Formula  Symmetry  Case  Method  Remark  Result
regular Si–O bond near the SiO2/Si0.75Ge0.25(001) interface, with the Si0.75Ge0.25 strained to Si  -  0.6 Å into the Si0.75Ge0.25 from interface 1, total charge 0, reaction: Si-O + HF → Si-F + H-O  RPBE  one path at one site in one model; not checked against measurements  forward barrier 0.96 eV; reverse barrier 0.26 eV; reaction energy (final less initial state) 0.69 eV
4H-SiC(0001), with one OH on each top Si atom  -  band of the bend of OH bonded to Si (the higher in wavenumber of 2 such; one mode per cell) at the reacting site after the step O-H* + SiMe3(NMe2) → O-SiMe3* + HNMe2, 1.0 nm² cell  r2SCAN+rVV10  not checked against measurements; an idealized termination; the product may have lower forms  infrared intensity (per cell, field normal to the surface) 8.9 km/mol
Au  Fm-3m, cubic  isolated 1.19 nm thick (111) slab, slab of 5 atomic layers, ordered H adlayer (6.8 atoms/nm²) on the top surface, 300 K, transport along [1-21]  PBEsol on rescaled r2SCAN geometries  not checked against measurements  ballistic conductance per width 10.3 G₀/nm; ballistic conductance per cross-sectional area 0.679 ×10¹⁵ S/m²; ratio to the bulk's ballistic conductance per area 0.769; ratio to the bulk's conductivity (at the same constant relaxation time) 0.590; ratio to the clean film's ballistic conductance (along the same crystal direction) 0.783
CF2 adsorbed on GaN(0001), with three Cl for every four top Ga atoms  -  coverage 0.95 per nm², intact  r2SCAN+rVV10  not checked against measurements; the slab has an unscreened polarization field; a bond of the surface opens  adsorption energy (negative if bound) -0.97 eV
10-cation-layer free-standing (110) slab of NaCl-type AlN (Fm-3m)  -  (2×2) cell, 2 H2O(ads)/46 Å² on each side  r2SCAN on r2SCAN+rVV10 geometries  not checked against measurements; sensitive to the arrangement of H  magnitude of the difference between its faces' vacuum levels 0.01 eV
the reaction SiH(CH3)3* → Si(CH3)3* + H* on Ir(111) precovered with 7.8 CH3 per nm²  -  1.03 nm² cell  rev-vdW-DF2  this method missed its lab check on clean surfaces' barriers; the barrier may be too high, as the path starts above the reactants' lowest state; the layer rearranges into a higher form than its reference, and a lower one may exist; the clean surface's value is doubtful  energy of the transition state less that on the clean surface, both relative to the gas 1.46 eV
surface-hydroxylated anatase TiO2(001) (4.7 OH_t/nm²)  -  Xe atom (bonded to 2 F) of intact adsorbed XeF2, coverage = 0.78/nm2  HSE06 ΔSCF on r2SCAN+rVV10 geometries  not checked against measurements; the real surface's full reconstruction is left out; at best metastable, as a reacted form is lower; less sure, as electrons probably drifted into a level that the hole pulls down  core-level Xe 3d5/2 binding-energy shift (relative to Xe bonded to 2 F in gaseous XeF2) -1.28 eV
reactant complex of the gas-phase protolysis Ni(tmeda)Cl2 + HN(CH3)2 → Ni(N(CH3)2)(tmeda)Cl + HCl  -  triplet; tmeda: tetramethylethylenediamine  ωB97M-V//ωB97X-D3(BJ) (ωB97X-V for some structures)  not checked against measurements  enthalpy at 298 K relative to the separated reactants -79.7 kJ/mol